| crystal | symmetry | system | theory | remark | result |
|---|---|---|---|---|---|
| monoclinic hafnium dioxide | P21/c, #14 | hydrogen–carbon defect pair (H_i–C_O), on the O site with 3 Hf neighbours at a mean 2.08 Å, net spin 0 μB at charge +3 and 1 μB at charge +2, in a metastable form at charge +2 | r2SCAN | it has rearranged away from the named sites; one charge is never the lowest (negative U) | configuration coordinate displacement ΔQ for the +3/+2 transition 3.30 amu^½ Å; maximum displacement of any atom between the q = +3 and q = +2 geometries 0.27 Å |
| β-silicon nitride | - | vacancy–magnesium defect pair (VN–MgSi), on the N site with 3 Si neighbours at a mean 1.74 Å, net spin 1 μB at charge -2 and 0 μB at charge -3 | r2SCAN | the pair isn't bound at some charges | configuration coordinate displacement ΔQ for the -2/-3 transition 1.37 amu^½ Å; maximum displacement of any atom between the q = -2 and q = -3 geometries 0.11 Å |
| silicon-I | - | aluminum interstitial defect (Al_i), net spin 1 μB at charge +2 and 0 μB at charge +1 | HISS | - | configuration coordinate displacement ΔQ for the +2/+1 transition 0.27 amu^½ Å; maximum displacement of any atom between the q = +2 and q = +1 geometries 0.01 Å |
| alpha-quartz SiO2 | P3221 | vanadium (V, which isn't a vacancy) on Si's site, net spin 1 μB at charge 0 and 2 μB at charge -1 | DD-r²SCAN | - | configuration coordinate displacement ΔQ for the 0/-1 transition 2.11 amu^½ Å; maximum displacement of any atom between the q = 0 and q = -1 geometries 0.15 Å |
| 4H-SiC | P63mc | O on C's site next to a vacancy of Si, on the hexagonal site of C and the quasi-cubic site of Si, net spin 2 μB at charge 0 and 1 μB at charge -1 | DD-r²SCAN | - | configuration coordinate displacement ΔQ for the 0/-1 transition 0.72 amu^½ Å; maximum displacement of any atom between the q = 0 and q = -1 geometries 0.06 Å |